Benchmark for CdI2-type MgBr2

Lattice constant a. Experiment gives 3.841 Å (CdI2 type), 3.81 Å (CdI2 type) and 3.82 Å (CdI2 type). Calculations give 3.814 Å with PBE+D3(BJ).

Band gap. Experiment gives 8.2 eV. Calculations give 7.06 eV with DD-RSH-CAM with spin-orbit coupling, 6.44 eV with GW (G0W0@PBE), 4.38 eV with PBE+D3(BJ), 5.58 eV with HSE06 hybrid DFT, 4.38 eV with PBE+D4, 4.04 eV with DFT-LDA, 6.30 eV with PBE0@PBE, 5.09 eV with r2SCAN meta-GGA, 4.31 eV with PBE+D3, 4.42 eV with PBEsol+D3, 4.24 eV with GGA-PBEsol, 4.38 eV with GGA-PBE, 4.09 eV with vdW-DF3-opt2 and 4.24 eV with WC.

Lattice constant c. Experiment gives 6.26 Å (CdI2 type), 6.294 Å (CdI2 type) and 6.27 Å (CdI2 type (C6)). Calculations give 6.264 Å with PBE+D3(BJ).